Computed values

According to DFT-HSE06, the (1 1 0) facet of monoclinic Bi2CaO4 (C2/m, monoclinic) (thickness t = 13.3 Å) has an EA of 3.11 eV. According to WC, the (100) surface of Mg2CdZnSe4 (I-42m) (14.8 Å film) has an EA of 5.27 eV.